Simulation summary

interstitial H near the interface of Al2O3 on cation-terminated In0.5Ga0.5As(001), 4.3 Å into the In0.5Ga0.5As from interface 1, the upper cation-terminated (001) face of In0.5Ga0.5As against Al2O3, bonded to 1 As at charge +1, bonded to 1 Ga at charge -1 | HSE06 (remark: one site in one model; its depth differs with its charge; this method missed its lab check) | Hubbard U of the defect level, U_eff, with q = 0 as the middle charge state -0.73 eV
In_i near the a-HfO2/a-InGaZn4O7 interface, 6.0 Å into the amorphous HfO2 from interface 1, bonded to 6 O at charge +3, bonded to 1 Hf + 3 O at charge +1 | HSE06 (remark: one site in one model; not converged with the cell's size; this method missed its lab check) | Hubbard U of the defect level, U_eff, with q = +2 as the middle charge state -0.65 eV
interstitial hydrogen close to the interface between Al2SiO5 and GaN(0001), 5.0 Å inside the amorphous Al2SiO5 from interface 1, where it meets the Ga face (0001) of GaN, charge +1 geometry bonded to 1 O, charge -1 geometry bonded to 1 Si | TASK (remark: one site in one model; the H stays a proton, with its electrons on the stack's own atoms; the same calculation in HSE06 missed its lab check) | Hubbard U of the defect level, U_eff, with q = 0 as the middle charge state -4.17 eV
interstitial O near the interface of SiO2 with the ±c faces of 4H-SiC, 2.2 Å into the 4H-SiC from interface 2, the C face, (000-1), of 4H-SiC against SiO2, bonded to 3 Si at charge +2, bonded to 1 C + 2 Si at charge -2 | HSE06 (remark: one site in one model; includes a wider rearrangement of the stack; involves a charge that breaks a bond of the interface's own; the defect moves or rebonds away from this site; its depth differs with its charge; this method missed its lab check) | Hubbard U of the defect level, U_eff, with q = +1 as the middle charge state 0.76 eV | Hubbard U of the defect level, U_eff, with q = 0 as the middle charge state 1.31 eV
a Si vacancy near the interface of SiO2 on relaxed Si0.75Ge0.25(001), 1.2 Å into the Si0.75Ge0.25 from interface 1, at a site bonded to 1 Ge + 1 O + 2 Si | TASK (remark: one site in one model; includes a wider rearrangement of the stack; its rebonding leaves an atom further out short of a bond; not converged with the cell's size; the same calculation in HSE06 missed its lab check) | Hubbard U of the defect level, U_eff, with q = -1 as the middle charge state 0.43 eV
N on O's site near the interface of monoclinic HfO2(001) on amorphous SiO2, 0.5 Å inside m-HfO2 from interface #2, site bound to 2 Hf plus 1 Si | r²SCAN (remark: one site in one model; involves a charge at which the stack's own anions bond to each other; the same calculation in HSE06 missed its lab check) | Hubbard U of the defect level, U_eff, with q = +1 as the middle charge state -0.19 eV | Hubbard U of the defect level, U_eff, with q = 0 as the middle charge state 1.35 eV
V_As near the HfO2/InAs(001) interface (In-terminated InAs), IF 1, upper cation-terminated (001) InAs face against HfO2, depth 5.0 Å in InAs, NN: 4 In | TASK (remark: one site in one model; the same calculation in HSE06 missed its lab check) | Hubbard U of the defect level, U_eff, with q = +2 as the middle charge state -0.61 eV | Hubbard U of the defect level, U_eff, with q = +1 as the middle charge state 1.07 eV | Hubbard U of the defect level, U_eff, with q = 0 as the middle charge state -0.25 eV | Hubbard U of the defect level, U_eff, with q = -1 as the middle charge state 0.85 eV